Calculated properties

Pd5HfSi [P4/mmm, no. 123] by r²SCAN → shear modulus 71 GPa, Young's modulus of elasticity 189 GPa